Calculations on an ordered monolayer of the carboxylic acid C13H26O2 (R-COOH → RCOO* + H*, R = dodecyl, H* on a surface anion) on clean monoclinic HfO₂(1̄11) (1-molecule cell, 2.29 molecules/nm²) with optB88-vdW on rev-vdW-DF2 geometries (remark: this kind of calculation missed its lab check; such changes were mostly too negative) yield a change in work function on coating (the step in the vacuum level, with no band bending) of -1.47 eV.
With rev-vdW-DF2, we obtain for an ordered monolayer of the sulfonic acid C8H18O3S (R-SO3H → RSO3* + H*, R = octyl, H* on a surface anion) on pristine Cu₂O(111) (3-molecule cell, 4.84 molecules/nm²) (remark: this kind of calculation missed its lab check; such changes were mostly too negative; a non-stoichiometric surface may be more stable; not every molecule is bonded to the surface; protons moved, so the layer isn't quite the equation's product; includes a rearrangement of the surface) a change in work function on coating (the step in the vacuum level, with no band bending) of -0.65 eV.
Calculations on an ordered monolayer of the phosphonic acid C6H7O3P (R-PO(OH)2 → RPO3H* + ½ H2, R = phenyl) on bare W(110) surface (2-molecule cell, 4.72 molecules/nm²) with BEEF-vdW on rev-vdW-DF2 geometries (remark: this kind of calculation missed its lab check; such changes were mostly too negative) yield a change in work function on coating of -3.00 eV.
Calculations on an ordered monolayer of the phosphonic acid C8H19O3P (R-PO(OH)2 → RPO3H* + ½ H2, R = octyl) on bare Ru(0001) surface (1-molecule cell, 3.17 molecules/nm²) with rev-vdW-DF2 (remark: this kind of calculation missed its lab check; such changes were mostly too negative) yield a change in work function on coating of -2.10 eV.
Calculations on an ordered monolayer of the carboxylic acid C9H18O2 (R-COOH → RCOO* + ½ H2, R = octyl) on bare Ag(111) surface (2-molecule cell, 3.97 molecules/nm²) with r²SCAN+rVV10 on rev-vdW-DF2 geometries (remark: this kind of calculation missed its lab check; such changes were mostly too negative) yield a change in work function on coating of -0.17 eV.
With BEEF-vdW on rev-vdW-DF2 geometries, we obtain for an ordered monolayer of the phosphonic acid C2H7O3P (R-PO(OH)2 → RPO3H* + ½ H2, R = ethyl) on bare Cu(111) surface (2-molecule cell, 5.21 molecules/nm²) (remark: this kind of calculation missed its lab check; such changes were mostly too negative) a change in work function on coating of -1.06 eV.
Calculations on an ordered monolayer of the phosphonic acid C11H25O4P (R-PO(OH)2 → RPO3H* + H*, R = 11-hydroxyundecyl, H* on a surface anion) on TiO₂ (anatase, (101) surface, no adsorbates) (2-molecule cell, 3.45 molecules/nm²) with r²SCAN+rVV10 on rev-vdW-DF2 geometries (remark: this kind of calculation missed its lab check; such changes were mostly too negative) yield a change in work function on coating (the step in the vacuum level, with no band bending) of -1.63 eV.
Calculations on an ordered monolayer of the silanetriol C8H20O3Si (O-H* + R-Si(OH)3 → O-Si(OH)2R* + H2O, R = octyl) on hydroxylated α-Al2O3(0001), with 15.3 bridging OH per nm² (5.11 molecules per nm², 1 per cell) with rev-vdW-DF2 (remark: this kind of calculation missed its lab check; such changes were mostly too negative; the silanes aren't cross-linked) yield a change in work function on coating (the step in the vacuum level, with no band bending) of 0.98 eV.